DFT results

crystal	symmetry	method	softest optical mode frequency at q = 0 (negative if unstable) [1/cm]	phonon contribution to the basal-plane electrical resistivity at 300 K [μΩ·cm]	300 K lattice-scattering resistivity along c [μΩ·cm]	λep	electronic mean free path at T = 300 K [nm]
TiNbCN	I4_1md, No. 109	DFT (PBEsol)	207.6	15.64	38.97	0.637	4.515